Computed values

crystal & space group & method & remark & result \\
\hline
Rb2PdI3Br & Amm2, no. 38 & HSE & - & calculated lowest direct bandgap 2.03 eV; calculated E_g (with SOC) 1.70 eV; calculated smallest direct gap including spin–orbit coupling (SOC) 1.92 eV \\
ordered Nd2Zr1.5Ti0.5O7 & R-3m, no. 166 & r²SCAN & 4f levels left out & calculated lowest direct bandgap 3.63 eV \\
LiPm2OsO6 & P2_1/c, no. 14 & HSE & 4f levels left out & calculated lowest direct bandgap 2.42 eV \\
Cs2RbPuO5 & Immm, no. 71 & r²SCAN+U & - & calculated lowest direct bandgap 1.98 eV; calculated E_g (with SOC) 1.37 eV \\